r2SCAN + T-matrix and Boltzmann transport run on zincblende Ge0.5Si0.5, Sr substituting for Si (Sr_Si), ordered structure, neutral defect, Sr relaxed off-site, resembling an interstitial–vacancy pair, defect concentration 1×10²⁰ cm⁻³ (remark: this method missed its lab check; rough, as its electronic state depends on the k-points; the real, disordered material conducts heat much less well; rough, as an atom is too loosely held to be harmonic; sensitive to a small gap between the defect's levels) finished: mean phonon-defect scattering rate from the force-constant change alone (0.5 THz) = 0.11 ns⁻¹, mean phonon-defect scattering rate from the force-constant change alone (1 THz) = 93 ns⁻¹, mean phonon-defect scattering rate from the force-constant change alone (1.5 THz) = 10 ns⁻¹, mean phonon-defect scattering rate from the force-constant change alone (2 THz) = 110 ns⁻¹, mean phonon-defect scattering rate from the force-constant change alone (3 THz) = 150 ns⁻¹, mean phonon-defect scattering rate from the force-constant change alone (4 THz) = 110 ns⁻¹
HSE06 (partly with r2SCAN force constants) + T-matrix and Boltzmann transport run on 3C-carborundum, Cu substituting for C (Cu_C), neutral defect with 3 unpaired electrons, concentration 1 × 10²⁰ cm⁻³ (remark: the same calculation in r2SCAN missed its lab check; leaves out scattering by the defect's spin or reorientation; from a small supercell, whose images affect the defect strongly) finished: mean phonon-defect scattering rate from the force-constant change alone (2 THz) = 0.23 ns⁻¹, mean phonon-defect scattering rate from the force-constant change alone (3 THz) = 1.4 ns⁻¹, mean phonon-defect scattering rate from the force-constant change alone (4 THz) = 7.2 ns⁻¹, mean phonon-defect scattering rate from the force-constant change alone (6 THz) = 300 ns⁻¹, mean phonon-defect scattering rate from the force-constant change alone (8 THz) = 120 ns⁻¹, mean phonon-defect scattering rate from the force-constant change alone (12 THz) = 110 ns⁻¹